DFT results

crystal	symmetry	theory	shear modulus μ [GPa]	elastic modulus (E) [GPa]
hexagonal EuMnSi	P63/mmc, #194	DFT (r2SCAN)	40.3	96
SrOsB	P4/nmm	DFT (r2SCAN)	24	61